Simulation summary

crystal & space group & system & theory & result \\
\hline
CaSiTeO₆ & P312, trigonal & free carriers (electrons) & HSE06 + SOC & Seebeck coefficient at 300 K (doping 1e+18 per cm³) -419 μV/K; Seebeck coefficient at 300 K (doping 1e+19 per cm³) -228 μV/K; Seebeck coefficient at 300 K (doping 1e+20 per cm³) -77 μV/K \\
Ba₂AlTe₄ & P2₁/m, monoclinic & free carriers (electrons) & HSE06 + SOC & Seebeck coefficient at 300 K (doping 1e+18 per cm³) 19 μV/K; Seebeck coefficient at 300 K (doping 1e+19 per cm³) 20 μV/K; Seebeck coefficient at 300 K (doping 1e+20 per cm³) -18 μV/K; Seebeck coefficient at 300 K (doping 1e+21 per cm³) 6 μV/K \\
ScGaO₃ & C2/c, monoclinic & free carriers (electrons) & HSE06 + SOC & Seebeck coefficient at 300 K (doping 1e+18 per cm³) -401 μV/K; Seebeck coefficient at 300 K (doping 1e+19 per cm³) -211 μV/K; Seebeck coefficient at 300 K (doping 1e+20 per cm³) -69 μV/K \\
CuAuSe₄ & P2₁/m, monoclinic & free carriers (electrons) & HSE06 + SOC & Seebeck coefficient at 300 K (doping 1e+18 per cm³) -384 μV/K; Seebeck coefficient at 300 K (doping 1e+19 per cm³) -194 μV/K; Seebeck coefficient at 300 K (doping 1e+20 per cm³) -59 μV/K \\
Ag₂Al₂TeS₃ & C2, monoclinic & holes in the valence band & HSE06 + SOC & Seebeck coefficient at 300 K (doping 1e+18 per cm³) 715 μV/K; Seebeck coefficient at 300 K (doping 1e+19 per cm³) 517 μV/K; Seebeck coefficient at 300 K (doping 1e+20 per cm³) 322 μV/K; Seebeck coefficient at 300 K (doping 1e+21 per cm³) 141 μV/K \\
TaMoN & P4/nmm, tetragonal & free carriers (electrons) & HSE06 + SOC & Seebeck coefficient at 300 K (doping 1e+18 per cm³) 2 μV/K; Seebeck coefficient at 300 K (doping 1e+19 per cm³) 2 μV/K; Seebeck coefficient at 300 K (doping 1e+20 per cm³) 2 μV/K; Seebeck coefficient at 300 K (doping 1e+21 per cm³) 5 μV/K \\
WSe₂ & P6̄m2, hexagonal & free carriers (electrons) & HSE06 + SOC & Seebeck coefficient at 300 K (doping 1e+18 per cm³) -501 μV/K; Seebeck coefficient at 300 K (doping 1e+19 per cm³) -305 μV/K; Seebeck coefficient at 300 K (doping 1e+20 per cm³) -137 μV/K; Seebeck coefficient at 300 K (doping 1e+21 per cm³) -68 μV/K \\
Ag2HgGeTe2S2 & C2 & holes & HSE06 + SOC & Seebeck coefficient at 300 K (doping 1e+18 per cm³) 403 μV/K; Seebeck coefficient at 300 K (doping 1e+19 per cm³) 220 μV/K; Seebeck coefficient at 300 K (doping 1e+20 per cm³) 120 μV/K; Seebeck coefficient at 300 K (doping 1e+21 per cm³) 67 μV/K \\